Calculations on the reaction Ru(C6H6)(chd)* → Ru(C6H6)* + chd* on Ru(0001) precovered with 7.5 H per nm² (1.59 nm² cell, chd: 1,3-cyclohexadiene) with RPBE//rev-vdW-DF2 (remark: the clean surface's value is doubtful; only an estimate, as no saddle converged; it binds differently on the clean surface) yield an energy of the transition state less that on the clean surface, both relative to the gas of 1.91 eV.